Simulation summary

Formula; Space group; Theory; Result
SrB2F8; P-3m1; hybrid DFT (HSE06); "calculated Eg^dir 10.30 eV; calculated Eg^SOC 10.20 eV"
NiIr4; R-3m; DFT (r2SCAN); magnetic moment on the nickel atom 0.69 μB
γ-Ga; -; DFT (r2SCAN); dNN(Ga–Ga) 2.56 Å
MnZn2SiO6; P2_1; r2SCAN+U; "hole effective mass along [010] 3.6 m_0; effective mass of holes in the c direction 10 m_0"